Simulation summary

cubic ordered Mg0.75Zn0.25Se (P-43m, #215) by r2SCAN+rVV10 for the defects, against the other code's G0W0 band edges -> n-type pinning energy below the G0W0 conduction band minimum -0.20 eV
2H-BaNiO3 (P63/mmc) by r2SCAN for the defects, against the other code's G0W0 band edges -> n-type pinning energy below the G0W0 conduction band minimum -0.08 eV
spinel ZnGa2O4 (Fd-3m) by r2SCAN for the defects, against the other code's G0W0 band edges -> n-type pinning energy below the G0W0 conduction band minimum -0.41 eV
Pb2ZrTiO6 (I4mm) by r2SCAN for the defects, against the other code's G0W0 band edges -> n-type pinning energy below the G0W0 conduction band minimum 0.70 eV